Simulation summary

[LAK on r²SCAN geometries] low-density amorphous structure of InGaZnO₄ at 5.24 grams per cubic centimetre, In atom (bonded to 6 O; 3.57 Å from the defect) at interstitial H (charge -1; as a hydroxyl; nearest metals Ga at 2.5 Å, In at 2.6 Å, In at 2.8 Å, In at 2.8 Å and In at 3.1 Å) (remark: such values missed their lab check, which had only other elements; a learned potential made the glass; metals trap two of the electrons, and in HSE06 such forms are almost never as stable as charge +1; the sign means little, as η is near 1): ¹¹⁵In quadrupolar coupling constant C_Q = 186 MHz
[r²SCAN on r²SCAN+rVV10 geometries] Si(100)-(2×1), with one OH and one H on each dimer, and every OH on the same side of the row, surface O atom (bonded to Si; accepting an H bond from O; 0.1 Å above the adsorbate-free surface's top heavy atom) beside reacted 1,3-dimethylimidazol-2-ylidene (turned into C5H9N2 (with H from the slab, with no bond to the surface)), coverage 0.85 per nm² (remark: other products may be lower): net Bader charge of the oxygen atom in the ground state = -1.52 e, Bader charge on O in the core-hole state, including the charge of the hole = -0.89 e
[optB88-vdW//rev-vdW-DF2] reaction Ir(acac)3(g) + 24 H2O(g) → Ir(s) + 15 CO2(g) + 69/2 H2(g), acac: acetylacetonate (remark: this method missed its lab check, putting depositions too far uphill): E_elec(products) − E_elec(reactants) = 11.40 eV, Gibbs free energy of reaction at 200 °C and 1 bar partial pressure of each gas = -8.12 eV, Gibbs free energy of reaction at 300 °C and 1 bar partial pressure of each gas = -10.86 eV, Gibbs free energy of reaction at 400 °C and 1 bar partial pressure of each gas = -13.70 eV
[ωB97M-V//ωB97X-D3(BJ)] gas-phase dissociation ZrCpF3 → ZrF3 + Cp (remark: not checked against measurements): BDE at 0 K = 4.19 eV
[optB88-vdW//rev-vdW-DF2] Ru(tmm)(CO)3 adsorbed on Ru(10-15), tmm: trimethylenemethane (remark: the same calculation in rev-vdW-DF2 missed its lab check): Ead (negative = bound) = -4.58 eV, reaction energy to form it from solid ruthenium and gaseous CH₄, H₂O and H₂ = 5.35 eV
[harmonic transition-state theory on optB88-vdW//rev-vdW-DF2] decomposition of the AlF adsorbate to Al and F adatoms on tungsten (110) (remark: the same calculation in rev-vdW-DF2 missed its lab check on barriers): log10 of the forward rate coefficient in s⁻¹ at 200 °C = 0.5, log10 of the forward rate coefficient in s⁻¹ at 300 °C = 2.5, log10 of the forward rate coefficient in s⁻¹ at 400 °C = 4.0, log10 of the reverse rate constant in s⁻¹ at 300 °C, per site at unit coverages = 10.0, log10 of the reaction probability per incident gas molecule at 300 °C = 0.0
[ωB97M-V//r²SCAN+rVV10] amorphous Al₂O₃ with 7.2 OH/nm², reaction O-H* + SiMe3(NMe2) → O-SiMe3* + HNMe2 (SiMe3(NMe2) = (dimethylamino)trimethylsilane), 1.11 nm² cell (remark: not checked against measurements; one patch of a glass that a learned potential made; the slab has a lower form): reaction energy between isolated reactants and isolated products = -1.07 eV
[RPBE-D3//r²SCAN+rVV10] HNEt2 adsorbed on hydroxylated monoclinic ZrO2(-111), with 4.5 bridging OH per nm², coverage 0.75 per nm², intact (remark: not checked against measurements): energy of adsorption, negative when adsorption is favorable = -1.22 eV
[HISS] H interstitial (H_i) near the interface, o-HfO₂(100) on a-SiO₂, 0.8 Å into the amorphous SiO2 from interface 2, bonded to 1 O at charge +1, bonded to 2 Hf at charge -1 (remark: one site in one model; its depth differs with its charge; the same calculation in HSE06 missed its lab check): CTL (+1/-1) relative to the o-HfO₂ VBM = 5.45 eV
[HSE06 ΔSCF on r²SCAN geometries] α-quartz SiO₂, Siᵢ, charge +2, atom: Si with 2 O at 1.62 to 1.99 Å, part of the defect (remark: such values missed their lab check; the frozen core may make Si's shifts 10 to 20% too large): Si 2p core-level shift relative to the perfect crystal = 1.22 eV
[DFT-r2SCAN] amorphous InGaZnO_x (In/Ga/Zn molar ratio 3/1/2), O atom (bonded to 2 In and 2 Zn; 2.75 Å from the defect) at an O vacancy holding two H (charge +2; as one H on metal and a hydroxyl; the missing O was bonded to 4 In; nearest metals In at 2.0 Å, In at 2.2 Å, In at 2.3 Å, In at 2.5 Å and Ga at 3.5 Å) (remark: such values missed their lab check; a learned potential made the glass; includes a lasting rearrangement of the glass): electric quadrupole coupling constant C_Q of the O-17 nucleus = -1.85 MHz, electric-field-gradient (EFG) asymmetry η = 0.51
[r²SCAN-D4//PBE0-D3(BJ)] gas-phase reaction Al(C2H5)2(CH3O) → AlH(C2H5)(CH3O) + C2H4 (remark: the same calculation in ωB97M-V missed its lab check): reaction enthalpy at 298 K = 126.5 kJ mol⁻¹